formula & system & theory & remark & result \\
\hline
dissociation of adsorbed Co(CH$_{2}$CHCH$_{2}$)(CO)$_{3}$ into adsorbed Co(CH$_{2}$CHCH$_{2}$)(CO)$_{2}$ and CO on Si-terminated CoSi$_{2}$(111) with 6.1 preadsorbed I atoms per nm² & 1.49 nm² surface supercell & harmonic transition-state theory on rev-vdW-DF2 & this method missed its lab check on clean surfaces' barriers; the barrier may be far too high, as the path may not begin at the reactant's lowest pose; the layer rearranges into a higher form than its reference, and a lower one may exist; the search may have missed a lower arrangement of the layer; no saddle was found on the path; may be too fast, as any rise to the separated fragments isn't counted & log10 of the rate constant of the forward reaction in s⁻¹ at 200 °C 3.3; log10 of the rate constant of the forward reaction in s⁻¹ at 300 °C 5.0; log10 of the rate constant of the forward reaction in s⁻¹ at 400 °C 6.1; log10 of the reactive sticking probability at 300 °C, assuming no blocking by the layer -8.8 \\
surface reaction CF$_{3}$C(O)$_{2}$CC(CF$_{3}$)O_ads → CC(CF$_{3}$)O_ads + CF$_{3}$C(O)O_ads over Ir(100) & - & harmonic transition-state theory on optB88-vdW//rev-vdW-DF2 & the same calculation in rev-vdW-DF2 missed its lab check on barriers & log10 of the rate constant of the forward reaction in s⁻¹ at 200 °C 9.0; log10 of the rate constant of the forward reaction in s⁻¹ at 300 °C 9.8; log10 of the rate constant of the forward reaction in s⁻¹ at 400 °C 10.3; 300 °C reverse rate constant per site at unit coverages, log10(k/s⁻¹) 2.2 \\
reaction Al(CH$_{3}$CH(CH$_{2}$)CH$_{3}$)3* → Al(CH$_{3}$CH(CH$_{2}$)CH$_{3}$)2* + CH$_{3}$CH(CH$_{2}$)CH$_{3}$* on Al/Ni-terminated NiAl(110) precovered with 6.1 Cl per nm² & 1.64 nm² surface supercell & harmonic transition-state theory on RPBE//rev-vdW-DF2 & the layer rearranges into a higher form than its reference, and a lower one may exist; an adsorbed state may be short-lived; it may split as it lands; the saddle has no imaginary mode on a rigid slab; the search may have missed a lower arrangement of the layer; the saddle is mainly another motion than the bond's breaking; may be too fast, as any rise to the separated fragments isn't counted; the reactant is unbound in this method, so this means little & log10 of the rate constant of the forward reaction in s⁻¹ at 200 °C 4.0; log10 of the rate constant of the forward reaction in s⁻¹ at 300 °C 5.4; log10 of the rate constant of the forward reaction in s⁻¹ at 400 °C 6.4 \\
SiH$_{2}$I$_{2}$* → SiH$_{2}$I* + I* elementary reaction on Si-terminated MnP-type RhSi ((011) facet, axes b < a < c) with an Cl precoverage of 8.8 per nm² & 1.58 nm² surface supercell & harmonic transition-state theory on RPBE//rev-vdW-DF2 & a lower path may have been missed; the reactant is unbound in this method, so this means little & log10 of the rate constant of the forward reaction in s⁻¹ at 200 °C 2.8; log10 of the rate constant of the forward reaction in s⁻¹ at 300 °C 4.6; log10 of the rate constant of the forward reaction in s⁻¹ at 400 °C 5.9 \\
reaction Ti(CH$_{3}$)Cl$_{3}$* + H* → Ti(CH$_{3}$)Cl$_{2}$* + HCl* on Al-terminated Al$_{3}$Ti(110) & - & harmonic transition-state theory on r2SCAN+rVV10//rev-vdW-DF2 & the same calculation in rev-vdW-DF2 missed its lab check on barriers; may include the slab's own magnetism; DFT didn't follow the whole path & log₁₀(k$_{1}$/s⁻¹), forward step, per site with θ = 1 for each adsorbed reactant, T = 200 °C -6.2; log₁₀(k$_{1}$/s⁻¹), forward step, per site with θ = 1 for each adsorbed reactant, T = 300 °C -2.7; log₁₀(k$_{1}$/s⁻¹), forward step, per site with θ = 1 for each adsorbed reactant, T = 400 °C -0.2; 300 °C reverse rate constant per site at unit coverages, log10(k/s⁻¹) 9.8 \\
reaction Rh(MeCp)(chd)* + H* → Rh(chd)* + MeCpH* on Rh(111) precovered with 10.2 H per nm² & 1.57 nm² cell, MeCpH: 1-methylcyclopentadiene, chd: 1,3-cyclohexadiene & harmonic transition-state theory on RPBE//rev-vdW-DF2 & the path may rise further; the barrier may be too low, as DFT didn't follow the whole path; only an estimate, as no saddle converged; may be too fast, as any rise to the separated fragments isn't counted & log₁₀(k$_{1}$/s⁻¹), forward step, per site with θ = 1 for each adsorbed reactant, T = 200 °C 5.4; log₁₀(k$_{1}$/s⁻¹), forward step, per site with θ = 1 for each adsorbed reactant, T = 300 °C 6.6; log₁₀(k$_{1}$/s⁻¹), forward step, per site with θ = 1 for each adsorbed reactant, T = 400 °C 7.5 \\
dissociation of adsorbed AlF$_{2}$I into AlFI* and F* on Al-terminated ZrAl$_{3}$(110) (D0₂₃ structure) & - & harmonic transition-state theory on rev-vdW-DF2 & this method missed its lab check on barriers & log10 of the rate constant of the forward reaction in s⁻¹ at 200 °C 7.8; log10 of the rate constant of the forward reaction in s⁻¹ at 300 °C 8.7; log10 of the rate constant of the forward reaction in s⁻¹ at 400 °C 9.4; 300 °C reverse rate constant per site at unit coverages, log10(k/s⁻¹) 10.5; log10 of the reaction probability per incident gas molecule at 300 °C 0.0 \\
Si$_{3}$H$_{8}$* → SiH$_{3}$SiH$_{2}$SiH$_{2}$* + H* on Ni/Si-terminated NiSi(111) with 1.9 (Cp) per nm² already adsorbed & 1.54 nm² surface supercell & harmonic transition-state theory on r2SCAN+rVV10//rev-vdW-DF2 & the same calculation in rev-vdW-DF2 missed its lab check on clean surfaces' barriers; getting through the layer probably has a higher barrier & log10 of the rate constant of the forward reaction in s⁻¹ at 200 °C 12.7; log10 of the rate constant of the forward reaction in s⁻¹ at 300 °C 12.5; log10 of the rate constant of the forward reaction in s⁻¹ at 400 °C 12.4; 300 °C reverse rate constant per site at unit coverages, log10(k/s⁻¹) 0.5; log10 of the reactive sticking probability at 300 °C, assuming no blocking by the layer -0.1 \\
reaction Mo((CH3)3CN)2(N(CH3)2)2* → Mo(CH3C(CH2)(CH3)N)((CH3)3CN)(N(CH3)2)2* + H* on Si-terminated tetragonal MoSi2(112) precovered with 1.8 (CH3)3CN per nm² & 1.65 nm² surface supercell & harmonic transition-state theory on optB88-vdW//rev-vdW-DF2 & the same calculation in rev-vdW-DF2 missed its lab check on clean surfaces' barriers; the surface itself rearranges; may be too fast, as any rise to the separated fragments isn't counted & log10 of the rate constant of the forward reaction in s⁻¹ at 200 °C -7.2; log10 of the rate constant of the forward reaction in s⁻¹ at 300 °C -3.6; log10 of the rate constant of the forward reaction in s⁻¹ at 400 °C -1.1; log10 of the reactive sticking probability at 300 °C, assuming no blocking by the layer -14.6 \\
Pt(C$_{2}$H$_{5}$)F$_{5}$ + H → PtF$_{5}$ + C$_{2}$H$_{6}$ reaction with all species adsorbed on Pt(111) & - & harmonic transition-state theory on rev-vdW-DF2 & this method missed its lab check on barriers; only an estimate, as no saddle converged & log₁₀(k$_{1}$/s⁻¹), forward step, per site with θ = 1 for each adsorbed reactant, T = 200 °C -5.0; log₁₀(k$_{1}$/s⁻¹), forward step, per site with θ = 1 for each adsorbed reactant, T = 300 °C -1.7; log₁₀(k$_{1}$/s⁻¹), forward step, per site with θ = 1 for each adsorbed reactant, T = 400 °C 0.6; 300 °C reverse rate constant per site at unit coverages, log10(k/s⁻¹) 0.4 \\
the reaction AlH* → Al* + H* on Al-terminated Ni2Al3(10-11) & - & harmonic transition-state theory on optB88-vdW//rev-vdW-DF2 & the same calculation in rev-vdW-DF2 missed its lab check on barriers & log10 of the rate constant of the forward reaction in s⁻¹ at 200 °C 7.9; log10 of the rate constant of the forward reaction in s⁻¹ at 300 °C 8.8; log10 of the rate constant of the forward reaction in s⁻¹ at 400 °C 9.5; 300 °C reverse rate constant per site at unit coverages, log10(k/s⁻¹) 7.0 \\
the reaction SiH3N(CH3)2* → SiH2N(CH3)2* + H* on Si-terminated NbSi2(10-12) precovered with 3.9 N(CH3)2 per nm² & 1.53 nm² cell & harmonic transition-state theory on RPBE//rev-vdW-DF2 & an adsorbed state may be short-lived; the layer rearranges into a higher form than its reference, and a lower one may exist; getting through the layer probably has a higher barrier; no saddle, as the path falls straight to the products; may be too fast, as any rise to the separated fragments isn't counted; the reactant is unbound in this method, so this means little & log10 of the rate constant of the forward reaction in s⁻¹ at 200 °C -0.2; log10 of the rate constant of the forward reaction in s⁻¹ at 300 °C 1.5; log10 of the rate constant of the forward reaction in s⁻¹ at 400 °C 2.7 \\
reaction C$_{2}$H$_{2}$* → CHC* + H* on Si-terminated ZrSi$_{2}$(021) (axes c < a < b) & - & harmonic transition-state theory on r2SCAN+rVV10//rev-vdW-DF2 & the same calculation in rev-vdW-DF2 missed its lab check on barriers & log10 of the rate constant of the forward reaction in s⁻¹ at 200 °C 4.0; log10 of the rate constant of the forward reaction in s⁻¹ at 300 °C 5.6; log10 of the rate constant of the forward reaction in s⁻¹ at 400 °C 6.7; 300 °C reverse rate constant per site at unit coverages, log10(k/s⁻¹) 6.2; log10 of the reaction probability per incident gas molecule at 300 °C 0.0 \\
surface reaction W(CH$_{3}$)$_{6}$* → W(CH$_{2}$)(CH$_{3}$)$_{5}$* + H* on silicon-terminated tetragonal WSi$_{2}$(112) precovered with 3.2 N(CH$_{3}$)$_{2}$/nm² & 1.24 nm² surface supercell & harmonic transition-state theory on rev-vdW-DF2 & this method missed its lab check on clean surfaces' barriers; may be too fast, as any rise to the separated fragments isn't counted & log10 of the rate constant of the forward reaction in s⁻¹ at 200 °C -0.2; log10 of the rate constant of the forward reaction in s⁻¹ at 300 °C 2.1; log10 of the rate constant of the forward reaction in s⁻¹ at 400 °C 3.7; log10 of the reactive sticking probability at 300 °C, assuming no blocking by the layer -9.9 \\
decomposition of adsorbed Si$_{3}$H$_{8}$ to adsorbed SiH$_{3}$SiH$_{2}$SiH$_{2}$ and adsorbed H on silicon-terminated C54 TiSi$_{2}$(111) with 15.4 preadsorbed fluorine atoms per square nanometer & 1.36 nm² surface supercell & harmonic transition-state theory on RPBE//rev-vdW-DF2 & the surface itself rearranges; the layer rearranges into a lower form than its reference; an adsorbed state may be short-lived; it may split as it lands; the layer has a lower arrangement that the search missed; counts from the reactant's rearranged layer; may include a further rebuilding of the surface; the reactant is unbound in this method, so this means little & log10 of the rate constant of the forward reaction in s⁻¹ at 200 °C -12.1; log10 of the rate constant of the forward reaction in s⁻¹ at 300 °C -8.0; log10 of the rate constant of the forward reaction in s⁻¹ at 400 °C -5.1 \\
decomposition of surface-bound AlCl3 to surface-bound AlCl2 and chlorine adatom on Ni(111) & - & harmonic transition-state theory on rev-vdW-DF2 & this method missed its lab check on barriers; it probably has a faster way to split; DFT didn't follow the whole path & log10 of the rate constant of the forward reaction in s⁻¹ at 200 °C 12.1; log10 of the rate constant of the forward reaction in s⁻¹ at 300 °C 12.2; log10 of the rate constant of the forward reaction in s⁻¹ at 400 °C 12.2; 300 °C reverse rate constant per site at unit coverages, log10(k/s⁻¹) 10.0; log10 of the reaction probability per incident gas molecule at 300 °C 0.0 \\